Computed values

At the HSE06+D3(BJ) level, Al2InGaTe2SeS (Cm, monoclinic) shows a hole effective mass mh* harmonically averaged over directions of 0.380 m_e, a G_Hill of 17.09 GPa, a Young's modulus (Voigt–Reuss–Hill average) of 43.28 GPa, an ω_max(Γ) of the simulation cell of 394.8 cm⁻¹, an energy relative to the composition-weighted average of In3GaTe2SeS and Al3GaTe2SeS in their Cm forms of -5.694 meV per atom and a Poisson's ratio (Voigt–Reuss–Hill average) of 0.267. At the HSE06 hybrid DFT level, BiO2 (C2/c) shows a lowest ω_opt(Γ) (< 0 if imaginary) of 57.96 cm⁻¹. At the GGA-PBEsol level, Ge9Si (R3m) shows a heat of formation of 0.01 eV per atom. At the HSE06+D3(BJ) level, ZrMo2O8 (C2/m) shows a lowest ω_opt(Γ) (< 0 if imaginary) of 58.98 cm⁻¹. At the MACE-MPA-0 (machine-learned potential) level, LaScS2 (P4/mmm) shows a bulk modulus B0 of 82 GPa. According to HSE06 hybrid DFT, Ba2Pb2P2O (I4/mmm, tetragonal) has a G_Hill of 28.62 GPa, a Young's modulus (Voigt–Reuss–Hill average) of 72.18 GPa, an elastic stiffness coefficient c11 of 109.2 GPa, an elastic stiffness coefficient c12 of 27.15 GPa, an elastic stiffness coefficient c13 of 22.86 GPa and an elastic stiffness coefficient c33 of 90.91 GPa. According to HSE06 hybrid DFT, Ba2Ag (I4/mcm) (on the lattice of Ca2Ag) (remark: without LO-TO splitting) has a highest Γ-point phonon frequency of 132 cm⁻¹. At the LAK level, InAl3As3P (P3m1, trigonal) shows a heat of formation of -0.54 eV per atom. According to r2SCAN-L, pyrochlore Lu2V2O7 (at p = 6 GPa) has a magnetic moment of 0.18 μ_B/atom. In experiments on Lu2V2O7 (pyrochlore, Fd-3m) at ambient pressure, the saturation moment per atom is 0.169 μB (4.2 K). According to HSE06 hybrid DFT, Na2SrSiO4 (I-42m, tetragonal) has a heat of formation of -2.55 eV per atom. At the MS-PBEl level, Zr3CuAu2Ga3Sn3 (P-1, triclinic) shows a cell volume per atom of 18.6 Å³/atom. According to GGA-PBEsol, NbV2SiC4 (P3m1, trigonal) has an elastic stiffness coefficient c33 of 344.3 GPa, an elastic stiffness coefficient c44 of 58.95 GPa, a Poisson's ratio (Voigt–Reuss–Hill average) of 0.337, a longitudinal acoustic velocity (polycrystalline average) of 8.068 km/s, a transverse wave speed cT in a polycrystalline solid of 4.003 km/s and a ΘD (elastic) of 591.1 K. According to HSEsol, SrZn3Al4 (P4/mmm, tetragonal) has a cell volume per atom of 19.1 Å³/atom. According to vdW-DF2, HfPdAuGa (F-43m, cubic) has a calculated bandgap energy of 0.00 eV. At the PET-OMAD-S (machine-learned potential) level, Y2ZrScP2 (Immm, orthorhombic) (+1.6% biaxial strain parallel to (001), zero out-of-plane strain) shows a lowest ω_opt(Γ) (< 0 if imaginary) of 126.2 cm⁻¹. At the LAK level, CaCu4In (F-43m, cubic) shows an electronic density of states near the Fermi level (within about 0.2 eV) of 0.445 states/eV per atom.